{"compound": "ZrBe8Sn7As12P4(12-1) slab", "space_group": "No. 1", "method": "r2SCAN", "surface energy per unit area [J m-2]": 0.9}
{"compound": "copper nickel oxide (CuNiO2)", "space_group": "No. 12", "method": "r2SCAN+U", "ρ [g/cm³]": 6.65, "decomposition energy ΔEd (compound minus competing phases) [meV/atom]": 31}
{"compound": "CdI2-type hafnium diselenide", "method": "HSE06", "calculated band-gap energy [eV]": 1.0, "experiment": "band gap 1.13 eV"}
{"compound": "CdZnGe2Sb4", "space_group": "I-4", "system": "(100) surface", "method": "r2SCAN", "VBM depth below vacuum [eV]": 4.7}
{"compound": "CuC6O2NH4", "space_group": "Fdd2", "method": "r2SCAN+rVV10", "calculated band-gap energy [eV]": 1.1}
{"compound": "Cu15Mg8MnO32", "space_group": "C2/m", "method": "r2SCAN+U", "remark": "the magnetic order is undecided", "lowest energy among non-FM spin configurations, referenced to FM [meV per magnetic atom]": -0.1}
{"compound": "antimony thiophosphate(01-3) slab", "space_group": "No. 2", "method": "r2SCAN+rVV10", "surface energy per unit area [J m-2]": 0.1}
{"compound": "MnNi3Ge2", "space_group": "P21/m", "method": "r2SCAN", "bulk elastic modulus [GPa]": 143}
{"compound": "TmSbO4", "space_group": "No. 2", "method": "r2SCAN", "E_f [eV per atom]": -2.7}
{"compound": "dysprosium manganese silicide (Dy2Mn3Si5)", "space_group": "No. 128", "method": "r2SCAN", "ρ [g/cm³]": 6.78, "decomposition energy ΔEd (compound minus competing phases) [meV/atom]": -10, "N(EF) [per eV per atom]": 0.40}
{"compound": "Ti-Rh compound Ti4Rh3", "space_group": "No. 148", "system": "(14-50) facet", "method": "r2SCAN", "surface energy per unit area [J m-2]": 1.9}
{"compound": "CsPdTe", "space_group": "C2/m", "method": "r2SCAN", "bulk elastic modulus [GPa]": 19}
{"compound": "titanium niobium carbide (TiNb5C4)", "space_group": "No. 12", "system": "(100) facet", "method": "r2SCAN", "H2 adsorption energy ΔE_ads in the molecular state from r2SCAN [eV]": -0.21}
{"compound": "gamma-manganese tetraphosphide", "method": "HSE06", "calculated minimum direct band gap [eV]": 1.75, "experiment": "MnP4 (monoclinic 8-layer (8L), C2/c): band gap 0.28 eV (single crystal, thermal gap, twice the resistivity activation energy, resistivity vs temperature)"}
{"compound": "lithium monoboride", "space_group": "No. 194", "method": "r2SCAN", "bulk elastic modulus [GPa]": 72, "experiment": "bulk modulus 48 GPa"}
{"compound": "Fe-Ni compound FeNi8", "space_group": "No. 139", "method": "r2SCAN", "maximum local moment m_max [μ_B]": 3.11, "saturation magnetisation μ_0M_s [T]": 1.05, "spin polarization ratio at the Fermi energy (absolute value) [%]": 58, "lowest energy among non-FM spin configurations, referenced to FM [meV per magnetic atom]": 57}